Computed values

h-BN (P63/mmc), N on B's site next to O on N's site, at the measured lattice, charge 0, spin 1/2, about Cs symmetry, nucleus: B with 3 N at 1.44 to 1.45 Å, 3.25 Å from the atom with the most spin
functional: HSE06
quadrupole coupling eQVzz/h of ¹¹B: 3.72 MHz
field-gradient asymmetry η: 0.03
net spin on the atom (in its Voronoi cell): 0.001 electrons
net p spin on the atom (in its PAW sphere): 0.001 electrons